Calculated properties

Formula; Space group; Method; Result
NbTi3Si2Ge2; Pmmm; BLYP; near-Fermi-level density of states (DOS, window half-width ≈ 0.2 eV) 0.625 states/eV per atom
simple cubic Bi; Pm-3m; WC; "near-Fermi-level density of states (DOS, window half-width ≈ 0.2 eV) 0.578 states/eV per atom; average Fermi velocity 16.29 10⁵ m/s"
InAuPdSn; F-43m; RPBE; "near-Fermi-level density of states (DOS, window half-width ≈ 0.2 eV) 0.520 states/eV per atom; average Fermi velocity 7.457 10⁵ m/s"
CuIn; Pm-3m; GGA-PBE; "near-Fermi-level density of states (DOS, window half-width ≈ 0.2 eV) 0.408 states/eV per atom; energy relative to the P4/mmm phase 6.34 meV per atom"